Calculated properties

Task: estimate the rev-vdW-DF2 result for NH$_3$* on Al/Co-terminated CoAl(110) precovered with 6.6 Al(CH$_3$)/nm² (slab cell with a surface area of 0.91 nm²).
Answer: shortest bond from adsorbate N to surface Al 2.12 Å and longest N-H bond length within the adsorbate 1.03 Å